DFT results

Nb2CN (P63/mmc) by PBEsol → density of states within about 0.4 eV of the Fermi level 0.389 states/eV per atom
chalcopyrite ZnGeP2 (I-42d) by r2SCAN → lattice constant a 5.447 Å, lattice constant c 10.73 Å [experiment: a = 5.465, c = 10.708 Å (chalcopyrite, single crystal)]
La3Al4Si6 (P-3m1), Ba substituting for La (6-fold site), 1 in 12 by r2SCAN → lattice constant a 4.196 Å, lattice constant c 18.73 Å, mean distance from the doped site to its 6 nearest neighbours 3.189 Å, change in volume per atom 0.922 %
titanium vanadium carbide (TiVC) (I-4m2), Va_C^0 (next to 2 Ti and 4 V), 30-site supercell by r2SCAN (remark: doubtful: the average over energy may be far from the value at the Fermi level itself, and can even change the other way) → density of states within about 0.4 eV of the Fermi level 0.640 states/eV per atom
CoPSe (001) (Pbca), d_slab = 5.5 Å by HSE06 → calculated band gap 0.73 eV
TiTaPt2Al4 intermetallic (Pmm2), C_i^0, 32-site supercell by r2SCAN → largest shift of a host atom 0.238 Å
Ti3VFe4 intermetallic (P4/mmm) by r2SCAN (remark: doubtful) → lattice constant a 2.981 Å, lattice constant c 11.98 Å
Mg2ScZn intermetallic (P4mm), (110) face, d_slab = 8.9 Å by HSE06 → work function 3.64 eV
Y4As3Te (P63/mmc), I substituting for Te, 1 in 6 by LDA (remark: doubtful: it includes the strain energy of another functional's geometry) → substitution energy 0.38 eV
titanium molybdenum vanadium sulfide (TiMo2VS8) (P3m1), P_S (site 2 of 8), substituted fraction x = 1/24 by r2SCAN+D3(BJ) → density of states within about 0.4 eV of the Fermi level 0.223 states/eV per atom, spin polarisation near the Fermi level 2.82 %, net spin moment of the cell 3.783 μB, largest spin moment on one atom 0.987 μB
Ti4C2AsP (P-6m2), neutral Ti vacancy (site 2 of 2), 32-atom cell, from the pure elements by HSE06 (remark: doubtful: it includes the strain energy of another functional's geometry) → defect formation energy 5.04 eV
TiNi4 (I4/m), (110) surface, 15.9 Å film by MS1 → work function 4.30 eV